Nb12In3Si (Pmmm, no. 47)
functional: DFT-r2SCAN
formation energy: -0.13 eV per atom

SrMg3(P2O7)2 (P2_1/c, no. 14)
functional: DFT-r2SCAN
formation energy: -2.85 eV per atom

Rb4At3Br (Cmmm, no. 65)
functional: r2SCAN+rVV10
formation energy: -1.62 eV per atom

FrPaCl6 (R-3m, no. 166)
functional: r2SCAN+rVV10
formation energy: -2.26 eV per atom

Tm2MoO6 (C2/c, no. 15)
functional: DFT-r2SCAN
formation energy: -3.27 eV per atom

cubic Laves phase ThOs2
functional: DFT-r2SCAN
formation energy: -0.25 eV per atom

MgHf2Ti2 (Cmmm, no. 65)
functional: DFT-r2SCAN
formation energy: 0.07 eV per atom

Ni8PtGe2 (Immm)
functional: DFT-r2SCAN
formation energy: -0.13 eV per atom

CaMg2Cu9 (P6_3/mmc, no. 194)
functional: DFT-r2SCAN
formation energy: -0.12 eV per atom

Au5Ge (C2, no. 5)
functional: DFT-r2SCAN
formation energy: 0.09 eV per atom

Li2AtBr (P3m1, no. 156)
functional: r2SCAN+rVV10
formation energy: -1.41 eV per atom

Rb3VBr6 (P2_1/c, no. 14)
functional: r2SCAN+U+rVV10
formation energy: -1.62 eV per atom

Na3YbAt6 (C2, no. 5)
functional: r2SCAN+rVV10
formation energy: -1.19 eV per atom

GaNb4Se4S4 (F-43m, no. 216)
functional: DFT-r2SCAN
formation energy: -1.03 eV per atom

C6H6BNO4 (P21/c)
functional: r2SCAN+rVV10
formation energy: -0.46 eV per atom

Sc2NbSi2 (P4/mbm)
functional: DFT-r2SCAN
formation energy: -0.72 eV per atom